Calculated properties

The Li_Ga–Mn_Ga center in GaN (charge +1, spin 1/2, about Cs symmetry, nucleus: Ga with 4 N at 1.92 to 2.03 Å, 3.2 Å from the atom with the most spin, mean of 2 alike) was studied in DD-PBE0 on HSE06 geometries (remark: the ground state is unsure; may not be the lowest state of this charge; may be spin-contaminated; the isotropic part lacks core polarization), where its A_iso(⁶⁹Ga) equals 50.7 MHz and its b(⁶⁹Ga) (axial hf term, A∥ = a + 2b) equals 4.12 MHz.
Within DD-PBE0 on HSE06 geometries, substitutional gallium on the silicon site neighboring substitutional vanadium on the silicon site in 4H-SiC (P63mc) (4H polytype, charge -1, spin 1/2, on the hexagonal site of Si and the quasi-cubic site of Si, about Cs symmetry, nucleus: Ga with 4 C at 1.99 to 2.02 Å, part of the defect, 3.08 Å from the atom with the most spin) (remark: rough, as it's sensitive to the k-mesh; the isotropic part lacks core polarization) is found to have an A_iso(⁶⁹Ga) of -0.22 MHz and a b(⁶⁹Ga) (axial hf term, A∥ = a + 2b) of -2.03 MHz.
Within DD-PBE0 on HSE06 geometries, the Sn_Ga–O_i center in β-Ga2O3 (charge 0, spin 1/2, on the Ga site with 6 O at a mean 2.00 Å, about C1 symmetry, nucleus: Ga with 6 O at 1.86 to 2.20 Å, 3.37 Å from the atom with the most spin) (remark: this charge is never the stable one; the isotropic part lacks core polarization) is found to have an A_iso(⁶⁹Ga) of -27.2 MHz and a b(⁶⁹Ga) (axial hf term, A∥ = a + 2b) of 0.64 MHz.
The Ga_Mg–Vac_Mg center in MgO (charge +2, spin 3/2, about C2v symmetry, nucleus: Ga with 6 O at 1.97 to 2.10 Å, part of the defect, 3.58 Å from the atom with the most spin) was studied in PBEsol on HSE06 geometries (remark: the isotropic part lacks core polarization), where its A_iso(⁶⁹Ga) equals -4.39 MHz and its b(⁶⁹Ga) (axial hf term, A∥ = a + 2b) equals 0.17 MHz.
Mg on Ga's site next to a vacancy of P in zinc-blende GaP (F-43m) (charge -1, spin 1/2, about Cs symmetry, nucleus: Ga with 4 P at 2.35 to 2.36 Å, 3.95 Å from the atom with the most spin, mean of 2 alike) was studied in r2SCAN on HSE06 geometries (remark: the isotropic part lacks core polarization; in a test radical the isotropic part was over 25% off the all-electron value), where its A_iso(⁶⁹Ga) equals 119 MHz and its b(⁶⁹Ga) (axial hf term, A∥ = a + 2b) equals 6.41 MHz.
Within PBEsol on HSE06 geometries, the Ga_Hf–Ta_Hf center in ordered Hf0.5Zr0.5O2 (Pc) (polar orthorhombic phase, Hf and Zr in alternate (001) planes, charge -1, spin 1/2, about C1 symmetry, nucleus: Ga with 6 O at 1.94 to 2.24 Å, part of the defect, 3.69 Å from the atom with the most spin) (remark: the isotropic part lacks core polarization) is found to have an A_iso(⁶⁹Ga) of 40.1 MHz and a b(⁶⁹Ga) (axial hf term, A∥ = a + 2b) of 0.43 MHz.
W_In in InGaZnO4 (P2/m) (Ga and Zn ordered in rows, charge +1, spin 1, on the In site with 6 O at a mean 2.19 Å, about C2h symmetry, nucleus: Ga with 5 O at 1.86 to 2.16 Å, 3.61 Å from the atom with the most spin, mean of 2 alike) was studied in r2SCAN on HSE06 geometries (remark: sensitive to the k-mesh; rough, as it's sensitive to the k-mesh; the isotropic part lacks core polarization; in a test radical the isotropic part was over 25% off the all-electron value), where its A_iso(⁶⁹Ga) equals 15.2 MHz and its b(⁶⁹Ga) (axial hf term, A∥ = a + 2b) equals 0.70 MHz.
Within DD-PBE0 on HSE06 geometries, the Ga_As–N_As center in GaAs (charge 0, spin 1, about Cs symmetry, nucleus: Ga with 4 Ga at 2.44 to 2.59 Å, part of the defect and with the most spin) (remark: the ground state is unsure; the isotropic part lacks core polarization) is found to have an A_iso(⁶⁹Ga) of -59.6 MHz and a b(⁶⁹Ga) (axial hf term, A∥ = a + 2b) of -37.4 MHz.
Ga on Al's site next to Y on Al's site in wurtzite AlN (P63mc) (charge +1, spin 1/2, about C1 symmetry, nucleus: Ga with 4 N at 1.90 to 1.97 Å, part of the defect, 1.97 Å from the atom with the most spin) was studied in r2SCAN on HSE06 geometries (remark: the isotropic part lacks core polarization; in a test radical the isotropic part was over 25% off the all-electron value), where its A_iso(⁶⁹Ga) equals -84.3 MHz and its b(⁶⁹Ga) (axial hf term, A∥ = a + 2b) equals 3.53 MHz.